First-principles data

Ir2Zn3 (space group R-3m) by vdW-DF-C09 => calculated Eg 0.00 eV
CoNi2 (space group Fmmm) by DFT-r2SCAN => unit cell dimension a 3.463 Å, lattice parameter b 3.464 Å, c-axis lattice parameter 10.57 Å, ρ 9.237 g/cm^3, average distance from each atom to its closest neighbor 2.449 Å, average nearest-neighbor distance around Co (CN = 12) 2.461 Å
RuCo2Ag (space group P3m1) by DFT (LDA) (remark: doubtful: it includes the strain energy of another functional's geometry) => formation energy from the elements 0.35 eV/atom
In2Al2PAs3 (space group R3m) by DFT-PBEsol => lowest optical phonon frequency at Γ (imaginary shown as negative) 41.80 cm^-1
Ta2AsP (space group Cm) by BEEF-vdW => V/N 16.8 Å³/atom
stannite-type Cu2HgGeS4, +1.12% shear, axes [001] and [110] by HSE12s+SOC => calculated smallest valence-to-conduction band gap at the same k-point 1.452 eV, energy relative to the unstrained structure 0.319 meV atom⁻¹, stress in shear 0.453 GPa; vs expt.: unstrained Cu2HgGeS4 (high-temperature orthorhombic, Pmn21): band gap 1.6 eV
La5YMo2O12 (space group P1) by DFT-HSE06 (remark: not the ground state) => formation energy from the elements -3.08 eV/atom
MgCdZn4Se4STe (space group P1) by DFT (LDA) => directionally averaged hole effective mass (harmonic mean) 0.272 m_0